Simulation summary

Crystal	Space group	Theory	Result
VTi2Na3O6	P-1	r²SCAN+U	E_hull 0.0 meV/atom; theoretical density 4.01 g/cm^3
HgBiKS3	P21/m	r²SCAN+rVV10	E_hull 67 meV/atom; cohesion energy 2.89 eV per atom; theoretical density 5.35 g/cm^3; formation energy E_f calculated with spin–orbit coupling (SOC) -0.600 eV per atom
C6H3ClF5N	P-1	r²SCAN+rVV10	occupation n_3p per Cl atom 5.7; normalized first moment of the occupied Cl 3p projected density of states about the VBM -0.67 eV; occupation n_2p per F atom 5.2; normalized first moment of the occupied F 2p projected density of states about the VBM -6.02 eV
Ba5TeS4	C2/m	r²SCAN+rVV10	mean Ba Bader volume 28.2 Å^3; mean Te Bader volume 50.7 Å^3; mean S Bader volume 38.5 Å^3